First-principles data

| Formula | Functional | Remark | Result |
|---|---|---|---|
| HfN/AlN/GaN heterostructure under −2% strain with a 14-monolayer barrier and In in plane 4 of the channel | PBE | planes in order from the GaN | sheet density 39.6 10¹²/cm²; least buckling of a nitride plane 0.60 Å; depth of the electron gas 7.94 Å |
| MoN on nitride planes Al·Al·Al·Al·Al·Al·Al·Al·Al·Al·Al·Al·Ga on GaN at +0% strain, In in channel plane 2 | PBE | planes in order from the GaN | sheet density 37.5 10¹²/cm²; mean barrier height 1.49 eV; least buckling of a nitride plane 0.57 Å; depth of the electron gas 3.69 Å; subband splitting 0.868 eV |
| TiN on nitride planes Al·Al·Al·Al·Al·Al·Al·Ga·Ga·Ga·Ga on GaN at −1% strain, In in channel plane 3 | PBE | planes in order from the GaN | sheet density 13.5 10¹²/cm²; mean barrier height 1.67 eV; least buckling of a nitride plane 0.59 Å; depth of the electron gas 5.95 Å; subband splitting 1.02 eV |
| Hf/AlN (14 ML)/GaN at −2.1% strain with In in channel plane 2 | LDA | planes in order from the GaN | sheet density 43.3 10¹²/cm²; least buckling of a nitride plane 0.57 Å; depth of the electron gas 3.39 Å; subband splitting 1.12 eV |
| NbN on nitride planes Al·Al·Al·Al·Al·Ga·Ga·Ga·Ga on GaN at +0% strain, In in channel plane 2 | PBE | planes in order from the GaN | sheet density 12.1 10¹²/cm²; mean barrier height 1.28 eV; least buckling of a nitride plane 0.58 Å; depth of the electron gas 3.90 Å |
| Zr on nitride planes Al·Al·Al·Al·Ga·Ga·Ga on GaN at +0.5% strain, In in channel plane 4 | PBE | planes in order from the GaN | sheet density 7.83 10¹²/cm²; least buckling of a nitride plane 0.58 Å; depth of the electron gas 8.08 Å; subband splitting 0.931 eV |
| TiC/AlN/GaN structure under +0% strain with a 13-monolayer AlN barrier and In in channel plane 5 | LDA | planes in order from the GaN | sheet density 24.2 10¹²/cm²; mean barrier height 2.19 eV; least buckling of a nitride plane 0.55 Å; depth of the electron gas 9.41 Å; subband splitting 0.847 eV |
| NbC on nitride planes Al·Al·Al·Al·Al·Al·Al·Al·Al·Al·Ga on GaN at −0.7% strain, In in channel plane 4 | PBE | planes in order from the GaN | sheet density 15.7 10¹²/cm²; mean barrier height 2.12 eV; least buckling of a nitride plane 0.59 Å; depth of the electron gas 8.06 Å; subband splitting 1.05 eV |
| TaC on nitride planes Al·Al·Al·Al·Ga·Ga·Al·Ga·Ga·Al on GaN at +0% strain, In in channel plane 2 | PBE | planes in order from the GaN | sheet density 0.000 10¹²/cm²; mean barrier height 1.72 eV; least buckling of a nitride plane 0.58 Å |
| Ti/AlN(6 ML)/GaN at −2.4% strain with In in channel plane 3 | PBE | planes in order from the GaN | sheet density 18.1 10¹²/cm²; least buckling of a nitride plane 0.61 Å; depth of the electron gas 5.92 Å; subband splitting 1.16 eV |